CrAu8Ag2 (space group P-1), (001) surface, 7.6 Å film; HSE (remark: not the ground state); theoretical band gap 0.00 eV
Ti₂RuFe₂IrGa₂ (space group P-4m2); LDA; theoretical band gap 0.00 eV
Mo2GaC, (10-10) film, about 8 Å thick, with Al for the outermost Ga; HISS; theoretical band gap 0.00 eV
CaAu3Zn3 (space group P63/m), (0001) surface, 10.5 Å film; HSEsol; theoretical band gap 0.00 eV
TiFeCoGa (space group F-43m); LDA; theoretical band gap 0.00 eV
CoNi₃ (space group P-6m2); HSE; theoretical band gap 0.00 eV
Ti₂Cr₂C₃N (space group R-3m); PBEsol+DMFT; theoretical band gap 0.00 eV
(11-20) CsMnInCl₆ surface (space group P312), 6.5 Å thick film; r²SCAN; theoretical band gap 2.82 eV
(001) HfMoGe surface (space group Pnma), 12.4 Å thick film; r²SCAN; theoretical band gap 0.00 eV
Y₃NiAl₃Ge₂ (space group P-62m); HSE; theoretical band gap 0.00 eV
Y₄Zn₃Al (space group R-3m); HSEsol; theoretical band gap 0.00 eV
(11-20) Cd₃Zn₂Se₂Te₃ surface (space group R3m), 6.5 Å thick film; r²SCAN; theoretical band gap 1.92 eV